Computed values

the reaction Mo(N(CH3)2)* + H* → Mo* + HN(CH3)2* on Mo/N-terminated β-Mo2N(001); rev-vdW-DF2 (remark: the saddle is only one stage's, and another may be higher; DFT didn't follow the whole path); stretched Mo-N bond length in the TS geometry (bond breaking): 2.62 Å; length of the forming N-H bond in the transition state: 1.04 Å; abs(ν_imag) at the TS, rigid slab: 146 cm^-1; net QTAIM charge on the adsorbate in the transition state: 0.05 e; ZPE correction to E_a,fwd: 0.16 eV